Formula, Space group, System, Theory, Result
HfZrO4, Pc, "Al on Zr's site next to Ti on Hf's site, an ordered alloy", PBE0, charge-state transition level (1−/0) referenced to the VBM 1.35 eV; charge-state transition level (2−/1−) referenced to the VBM 4.34 eV; charge-state transition level (3−/2−) referenced to the VBM 5.59 eV
MgCdTe2, P3m1, "indium-for-cadmium substitution, in the growth that favours it most", r²SCAN+rVV10 with HSE06 band edges, "formation energy (charge +1, Fermi level at VBM) -0.96 eV; formation energy (charge -1, Fermi level at VBM) 2.88 eV"